Q: What does DFT-PBEsol give for Bi substituting for Te in RbK2TeH (P4/mmm) (1 in 8)?
A: The substitutional energy is 2.6 eV.

Q: What does DFT-HSE06 give for the point defect Ga_Mg in ZrMg2O4 (#141) (1 out of 8)?
A: The substitutional energy is 4.8 eV.

Task: estimate the r2SCAN+rVV10+SOC result for the point defect Hf_Sc in Al4TaSc (#216) (1 out of 4).
Answer: substitutional energy 0.1 eV

Task: estimate the r2SCAN+SOC result for the point defect Ag_Ru in IrRuSrSi2 (#119) (1 out of 5).
Answer: substitutional energy 1.8 eV